First-principles data

Compound & System & Functional & Remark & ¹¹⁵In nuclear quadrupole coupling constant (C_Q) [MHz] & Asymmetry parameter η of the electric field gradient tensor \\
\hline
amorphous In-Ga oxide (In:Ga = 1:1) & In atom (bonded to 5 O; 3.75 Å from the defect) at an O vacancy with one H 3.0 Å away (charge +1; as H on metal; the missing O was bonded to 2 In and 2 Ga; the metals nearest to the vacant site are In at 2.2 Å, Ga at 2.4 Å, Ga at 2.4 Å, In at 2.8 Å and Ga at 3.4 Å) & r2SCAN & such values missed their lab check, which had only other elements; a learned potential made the glass; the sign means little, as η is near 1 & -272 & 0.90 \\
amorphous In2O3 & In atom (bonded to 5 O at 2.04 to 2.19 Å), defect-free, quenched sample 7 & r2SCAN & such values missed their lab check, which had only other elements; a learned potential made the glass & 176 & 0.86 \\